First-principles data

According to r²SCAN+rVV10//rev-vdW-DF2, the reaction MoOCl4* → MoOCl3* + Cl* on Mo(110) precovered with 8.0 Cl per nm² (1.12 nm² cell) (remark: the same calculation in rev-vdW-DF2 missed its lab check on clean surfaces' barriers; the layer rearranges into a higher form than its reference, and a lower one may exist; any barrier to entering the layer is left out; only an estimate, as no saddle converged) has an E_a,app (from the gas-phase reactant) of -1.43 eV. According to rev-vdW-DF2, the reaction Ru(PhEt)(chd)* → Ru(chd)* + PhEt* on Ru(0001) precovered with 5.0 H per nm² (1.59 nm² cell, PhEt: ethylbenzene, chd: 1,3-cyclohexadiene) (remark: this method missed its lab check on clean surfaces' barriers; the search may have missed a lower arrangement of the layer; the path may rise further; any barrier to entering the layer is left out; only an estimate, as no saddle converged) has an E_a,app (from the gas-phase reactant) of -0.89 eV.